First-principles data

## ScAgAuAl [F-43m, cubic]
r²SCAN results
ε2^inter(3 eV): 11
ε2^inter(5 eV): 6.8

## K6SrCl8 [Fm-3m, cubic]
r2SCAN+rVV10 results
cell volume per atom: 32.4 Å³/atom

## Ti2NbV [F-43m]
r²SCAN results
magnetization: 0.043 T
spin polarization at EF: 54 %

## V7S8 [P3121, trigonal]
r²SCAN results
magnetization: 0.048 T

## MnRh4CuAl2 [P4/mmm, tetragonal]
r²SCAN results
fractional change in magnetic moment per fractional change in volume: 0.54
bulk modulus (K): 204 GPa

## FePd5Pt6 [Cmmm]
r²SCAN results
44 component of the elastic stiffness tensor in Voigt notation: 93.3 GPa
55 component of the elastic stiffness tensor in Voigt notation: 95.1 GPa
66 component of the elastic stiffness tensor in Voigt notation: 113 GPa

## V2P [P-62m, hexagonal]
r²SCAN results
cell volume per atom: 12.5 Å³/atom

## TiW2B2 [P4/mbm, tetragonal]
r²SCAN results
Vzz(B): 0.19 ×10²¹ V/m²
electric field gradient asymmetry η at the boron nucleus: 0.74
magnitude of e²qQ/h at the B site: 0.185 MHz
highest NQR transition frequency for B: 0.101 MHz

## Zn3SeS2 [Cc]
r2SCAN + spin-orbit coupling results
r2SCAN band gap with spin-orbit coupling: 2.32 eV

## SrMgCd2F8 [P2/m, monoclinic]
r²SCAN results
Bader partial charge averaged over Sr sites: 1.72 e
Bader partial charge averaged over Mg sites: 1.80 e
Bader partial charge averaged over Cd sites: 1.51 e
Bader partial charge averaged over F sites: -0.82 e

## Rh4In3Ga [P4/mmm]
r²SCAN results
ε2^inter(3 eV): 11
ε2^inter(5 eV): 6.8

## inverse perovskite Nd3SnN
r2SCAN+rVV10 results
N(EF): 0.57 per eV per atom